First-principles data

Calculations on the reaction Mo(CO)5* + H2 → Mo(CO)5(H2) (which leaves the surface) on Mo(CO)6-treated amorphous SiO2 (4.1 OH/nm², Mo(CO)5 adsorbed, CO released) (A = 1.45 nm², P = 10 Pa) with transition-state theory on optB88-vdW//r2SCAN+rVV10 (remark: not checked against measurements; one patch of a glass that a learned potential made; the slab has a lower form) yield a log10 of net reaction events per site per second at 150 °C, disregarding competing reactions of -3.5, a log10 of net reaction events per site per second at 250 °C, disregarding competing reactions of -1.1, a log10 of net reaction events per site per second at 350 °C, disregarding competing reactions of 0.4 and a log10 of net reaction events per site per second at 450 °C, disregarding competing reactions of 1.2.
With r2SCAN, we obtain for Si_Ga in GaAs (gallium monoarsenide) (charge state +1) (remark: such values missed their lab check, which had only other elements; one k-point can split like atoms by about 0.3 eV) an initial-state Ga 2p core-level binding-energy shift relative to the perfect crystal, averaged over 11 atoms 4.0 Å from the defect center of 0.30 eV.